Simulation summary

r²SCAN run on CeFe₂Si₂ (space group I4/mmm) finished: softest optical mode frequency at q = 0 (negative if unstable) = 126.4 1/cm
MACE-MPA-0 (machine-learned potential) run on InScO₂ (space group R-3m) finished: softest optical mode frequency at q = 0 (negative if unstable) = 92.72 1/cm
r²SCAN run on TaNbMo₆ (space group P4/mmm), +2% (100) biaxial strain finished: softest optical mode frequency at q = 0 (negative if unstable) = 118.4 1/cm
r²SCAN run on ZrSi2O6 (space group Cm), on the lattice of ZrTi2O6 finished: softest optical mode frequency at q = 0 (negative if unstable) = -113.7 1/cm, average electronic part of the relative permittivity = 4.023, zero-frequency electronic refractive index (directional average) = 2.006